Simulation summary

formula & symmetry & theory & remark & result \\
\hline
MoTeO6 & R-3 & r2SCANh & - & computed electronic band gap 2.83 eV \\
GaHfSe$_{3}$ & C2/m, #12 & r2SCAN+rVV10 & - & ρ 6.24 g/cm³; formation energy with respect to competing phases 27 meV per atom; cohesive energy 4.74 eV/atom \\
MgO$_{6}$Sr$_{2}$W & I4/m, #87 & r2SCAN+rVV10 & - & ρ 6.50 g/cm³; formation energy with respect to competing phases -58 meV per atom; cohesive energy 6.20 eV/atom \\
Th$_2$Fe$_2$I & P6$_3$/mmc, No. 194 & r²SCAN & the magnetic order is undecided & magnetization M 0.00 μB/atom \\